Simulation summary

| Formula | Symmetry | Case | Functional | Remark | Result |
|---|---|---|---|---|---|
| In3Al3P2As4 | C222 | sulfur dopant on an arsenic site, 12.5% S | r2SCAN | - | a-axis lattice constant 5.862 Å; cell parameter along the b axis 17.23 Å; lattice parameter c 5.832 Å; average of the 4 shortest interatomic distances from the doping site 2.548 Å; per-atom volume change ΔV/V0 -0.136 % |
| Y2SnC | R-3m | - | PBEsol | - | lowest optical phonon frequency at Γ (imaginary shown as negative) 78.42 1/cm |
| SrNiH6(11-20) surface | R-3m | 11.6 Å film | HSE06 | - | electron affinity (EA) 3.3 eV |
| potassium chromium disulfide | R3m | neutral sulfur vacancy (site 2 of 2), 28-atom cell, from the pure elements | r2SCAN | - | formation energy 3.6 eV |
| NbRh5In4 | P4/mmm | (110) surface, 8.6 Å film | r2SCAN | - | surface energy 1.5 J m⁻² |
| NiSeS | - | nitrogen dopant on a sulfur site in a sheet, 12.5% N | OFR2 | - | average DOS within approximately ±0.4 eV of the Fermi level 0.497 states/eV per atom |
| VCrRuGa | F-43m | (110) surface, 6.3 Å film | SCAN+rVV10 | doubtful | electron work function 4.8 eV |
| Y3Au2Ag3 | P31m | neutral H interstitial, 24-atom cell | r2SCAN | - | average DOS within approximately ±0.4 eV of the Fermi level 0.568 states/eV per atom |